First-principles data

When a vacuum-separated HfO2 (001) slab containing 6 cation planes and constructed from the tetragonal structure (space group P42/nmc) (hkl for a 3.6 × 3.6 × 5.2 Å cell, ε_biax = +1.5%, bare) is calculated with r2SCAN+rVV10 (remark: not checked against measurements; it may have no barrier to the lower form; only metastable), the average bond distance in metal layer 1 counting inward from the surface (mean of top and bottom) is 2.035 angstrom, the average bond distance in metal layer 2 counting inward from the surface (mean of top and bottom) is 2.097 angstrom and the average bond distance in metal layer 3 counting inward from the surface (mean of top and bottom) is 2.120 angstrom. We ran r2SCAN+rVV10 on a free-standing (-111) film of 8 cation layers cut from monoclinic (P21/c) Hf0.5Zr0.5O2 (Hf and Zr in alternate planes, in-plane lattice relaxed, with areas as cut, bare) (remark: not checked against measurements) and found that its bond length averaged over cation layer 1 counting inward from the surface with the higher vacuum level E_vac is 2.111 angstrom, its bond length averaged over cation layer 2 counting inward from the surface with the higher vacuum level E_vac is 2.130 angstrom, its bond length averaged over cation layer 3 counting inward from the surface with the higher vacuum level E_vac is 2.130 angstrom, its bond length averaged over cation layer 4 counting inward from the surface with the higher vacuum level E_vac is 2.131 angstrom, its bond length averaged over cation layer 5 counting inward from the surface with the higher vacuum level E_vac is 2.131 angstrom and its bond length averaged over cation layer 6 counting inward from the surface with the higher vacuum level E_vac is 2.130 angstrom.